YAlCO(112̄0) slab (R3̄m), film 8.6 angstroms in thickness; DFT (LDA); electron affinity: 2.84 eV
KRhSe₂(101̄0) slab (P3̄m1), film 9.9 angstroms in thickness; TASK; electron affinity: 3.08 eV
Cd5STe4 (R3m), (11-20) surface, 4.5 Å film; DFT-PBEsol; electron affinity: 3.48 eV
CuAsSe2, (100) film, about 8 Å thick (on the ordered crystal's own axes), with P for the outermost As; MS0; electron affinity: 4.69 eV
YSc₄AlN₆(100) slab (C2/m), film 14.2 angstroms in thickness; HISS; electron affinity: 2.26 eV
LiAg₃Cl₄(100) slab (I4̄2m), film 11.6 angstroms in thickness; DFT-r2SCAN; electron affinity: 5.11 eV
Sn₃S₅Se (P31m), 2D form, 1 layer thick; r2SCAN+D3(BJ)-ATM+SOC (remark: doubtful); electron affinity: 5.04 eV
LiBaP(112̄0) slab (P6̄m2), film 17.5 angstroms in thickness; HISS; electron affinity: 1.74 eV
ordered In₀.₅Ga₀.₅P₀.₇₅As₀.₂₅(010) slab (Cm), film 4.0 angstroms in thickness; DFT-PBEsol; electron affinity: 3.79 eV
Cs₂ThI₆(0001) slab (P3̄m1), film 13.7 angstroms in thickness; DFT-r2SCAN; electron affinity: 2.63 eV
KSnH(010) slab (P2₁/m), film 9.2 angstroms in thickness; DFT-HSE06; electron affinity: 2.56 eV
Cs2IrOCl5 (Cmcm), (001) surface, 4.3 Å film; DFT-r2SCAN; electron affinity: 5.06 eV
bismuth sulfobromide (P2₁/m), 2D form, 5-layer; DFT (LDA); electron affinity: 5.59 eV
Ag2HfCl6 (P-31m), sheet, 2 layers; HISS+SOC; electron affinity: 3.67 eV
Ba₂MgF₆, thin (100)-oriented layer, ~8 Å thick, indexed on the ordered crystal's axes, outermost F replaced by Cl; DFT-r2SCAN; electron affinity: 1.53 eV
ordered Cd₀.₂Zn₀.₈Se₀.₂Te₀.₈(100) slab (Imm2), film 4.3 angstroms in thickness; r2SCAN+D3(BJ); electron affinity: 2.95 eV